When ordered Hf0.25Ti0.75 (space group P6_3/mmc) is calculated with derived from the RPA on the volume (on r²SCAN's orbitals), the ρ_RPA is 7.115 g cm⁻³.
When BaInAlTe4 (space group I222) is calculated with derived from the RPA on the volume (on r²SCAN's orbitals), the ρ_RPA is 5.19 g cm⁻³.
We ran derived from the RPA on the volume (on r²SCAN's orbitals) on Ba3Zr2O7 (space group I4/mmm) and found that its ρ_RPA is 6.10 g cm⁻³.
When scheelite-type BaWO4 (space group I41/a) is calculated with derived from the RPA on the volume (on r²SCAN's orbitals), the ρ_RPA is 6.36 g cm⁻³. In the lab, it shows a density of 6.4 g/cm³ (tetragonal).
When Mg3V2O8 (space group Cmce) is calculated with derived from the RPA on the volume (on r²SCAN's orbitals), the ρ_RPA is 3.494 g cm⁻³. Measurements on it find a density of 3.473 g/cm³ (orthorhombic, calculated crystallographic density).
We ran derived from the RPA on the volume (on r²SCAN's orbitals) on Tc2Ge (space group I4/mmm) and found that its ρ_RPA is 10.65 g cm⁻³.
When AgIn2AsSe2 (space group Cm) is calculated with derived from the RPA on the volume (on r²SCAN's orbitals), the ρ_RPA is 5.65 g cm⁻³.
We ran derived from the RPA on the volume (on r²SCAN's orbitals) on CsLiCdTe2 (space group I-4m2) and found that its ρ_RPA is 5.083 g cm⁻³.
When Sr-gehlenite (Sr2Al2SiO7) (space group Cmm2) is calculated with derived from the RPA on the volume (on r²SCAN's orbitals), the ρ_RPA is 3.765 g cm⁻³.
When Na2MgSiO4 (space group Pc) is calculated with derived from the RPA on the volume (on PBEsol's orbitals), the ρ_RPA is 2.653 g cm⁻³.
We ran derived from the RPA on the volume (on r²SCAN's orbitals) on ferroelectric LiTaO3 and found that its ρ_RPA is 7.51 g cm⁻³. In experiments on LiTaO3 (R3c), the density is 7.35 g/cm³ (powder, 293 K).
When Al11O15N (space group P1) is calculated with derived from the RPA on the volume (on r²SCAN's orbitals), the ρ_RPA is 3.646 g cm⁻³.